With PBEsol, we obtain for the band of the antisymmetric C-H stretch of CH3 bonded to N (the 2nd highest in wavenumber of 3 such; 2 modes per cell) at the reacting site before the step O-H* + (O)2Hf(NEtMe)2* → (O)3Hf(NEtMe)* + HNEtMe (earlier: Hf(NEtMe)4 binds at O-H and loses NEtMe as HNEtMe, then the grafted group loses NEtMe as HNEtMe to another O-H) on amorphous SiO2 with a surface OH density of 4.1 nm⁻² (in-plane cell area of 1.5 nm²) (remark: one small patch, and a learned potential made the glass) a mean bond distance of the stretching bonds of 1.108 Å. With PBEsol ΔSCF on r2SCAN+rVV10 geometries, we obtain for a C atom (bonded to 3 F and C; one of 2 alike) of intact adsorbed hexafluoroacetylacetone (enol) on pristine β-Si3N4(0001) (adsorbed at a surface density of 0.67 × 10¹⁴ per cm²) (remark: its lab check passed, but had no case like this; the surface is metastable, as it has a lower form; at best metastable, as a reacted form is lower) a C 1s binding energy (referenced to the vacuum level of the adsorbate-free surface, calibrated to one measured line) of 297.43 eV. With LAK on r2SCAN geometries, we obtain for a Ga atom (bonded to 4 O; 3.87 Å from the defect) at an O vacancy (charge +2; the missing O was bonded to 4 In; nearest metals In at 2.3 Å, In at 2.3 Å, In at 2.5 Å, In at 2.7 Å and Ga at 3.8 Å) in amorphous In-Ga oxide (In:Ga = 2:1) (remark: such values missed their lab check; a learned potential made the glass) a ⁷¹Ga quadrupolar coupling constant C_Q of -19.6 MHz. With HSE06 on r2SCAN geometries, we obtain for an O atom (bonded to 1 In and 2 Ga; 2.58 Å from the defect) at an O vacancy (charge +2; the missing O was bonded to 2 In and 1 Ga; nearest metals In at 2.2 Å, In at 2.3 Å, Ga at 2.8 Å, Ga at 3.3 Å and Ga at 3.5 Å) in amorphous In-Ga-O with In:Ga = 1:2 (remark: such values missed their lab check; a learned potential made the glass; includes a lasting rearrangement of the glass) a ¹⁷O NMR quadrupolar coupling parameter C_Q of 6.42 MHz. Calculations on an O atom (bonded to 1 In and 2 Ga; 3.21 Å from the defect) at an O vacancy (charge +2; the missing O was bonded to 2 Ga and 1 Zn; nearest metals Zn at 2.0 Å, Ga at 2.4 Å, Ga at 3.0 Å, Zn at 3.5 Å and In at 3.6 Å) in non-crystalline In–Ga–Zn oxide with [In]:[Ga]:[Zn] = 1:4:1 with r2SCAN (remark: not checked against measurements; a learned potential made the glass; without the cell's charged background, about 0.2 eV higher per unit of positive charge; with the core hole its sign may differ) yield an O 1s binding energy shift in the initial-state approximation, relative to the O mean in the pristine film of 0.01 eV and an initial-state ΔBE(O 1s) vs. the same atom without the defect of -0.09 eV. Calculations on the aqueous cleavage of the Ge-Ge bond of Ge(OH)F2-GeH3 (a cluster model of germanium) by water (3 further explicit waters, in pure water, associative path) with ωB97M-V/C-PCM//B3LYP-D4 (remark: this method missed its lab check; the change with temperature is unreliable; ωB97M-V's barriers for Ge and SiGe are far above those from measured etch rates) yield a lg(k/s⁻¹) per bond from Eyring theory in pure H2O at 80 °C of -16.0 and a lg(k/s⁻¹) per bond from Eyring theory in pure H2O at 160 °C of -12.3. With r2SCAN with semicore states, we obtain for an O atom (bonded to 1 In, 1 Ga and 1 Zn at 1.84 to 2.14 Å) in non-crystalline In–Ga–Zn oxide with [In]:[Ga]:[Zn] = 2:1:2 (sample 7, generated by quenching, no defect introduced) (remark: such values missed their lab check; a learned potential made the glass) a ¹⁷O NMR quadrupolar coupling parameter C_Q of 4.26 MHz. With r2SCAN, we obtain for palladium diffusing by the vacancy mechanism in RhAl (rhodium aluminide) (Pm-3m) (on the Al sublattice, in a pair with one Al vacancy) (remark: not checked against measurements; may not be converged with the cell's size) a vacancy–solute binding energy, positive for attraction of -0.19 eV. With PBEsol on r2SCAN geometries, we obtain for Zr_{Rh} in RhSi (rhodium silicide) (Pnma) (Δμ_i ≤ 0 and vacancy E_f ≥ 0 as the only bounds on the rich limits, no limits from other compounds) (remark: not checked against measurements; may not be converged with the cell's size) a solution energy of Zr under Rh-rich conditions, relative to bulk Zr of 1.73 eV and a solution energy of Zr under Si-rich conditions, relative to bulk Zr of -0.04 eV. Calculations on C on Ga's site with added H near the interface of SiO2 on the polar faces of GaN (3.7 Å inside GaN from interface 1, SiO2/GaN on the (0001) Ga face) with r2SCAN (remark: one site in one model; the passivant doesn't stay bonded at the defect; the same calculation in HSE06 missed its lab check) yield an energy of the +2/0 transition level relative to the valence-band edge of GaN of 1.27 eV. Calculations on a regular Ge-Ge bond with added 2 H near the interface of GeO2 on Ge(001) (z = 1.1 Å into Ge, with z = 0 at interface 1) with HSE06 (remark: one site in one model) yield a total spin magnetisation in charge state 0 of 0.00 μ_B. Calculations on the (B_{N} + Mg_{B}) complex in h-boron nitride (at the measured lattice, charge 0, spin 1/2, about C1 symmetry, nucleus: N with 3 B at 1.42 to 1.47 Å, 2.72 Å from the atom with the most spin) with DD-PBE0 on HSE06 geometries yield a ¹⁴N isotropic hyperfine coupling constant of 0.95 MHz, an axial part b of the ¹⁴N hyperfine interaction (A∥ = a_iso + 2b) of 1.73 MHz, an e²Qq/h (¹⁴N) of 0.49 MHz and a spin density integrated over the atom's Voronoi cell of 0.031 electrons.